Computed values

At the HSE06 level, Mg5ZnO6 (space group R32) ((0001) plane strained biaxially by +1%, remaining dimensions unchanged) shows a calculated direct band gap of 4.324 eV.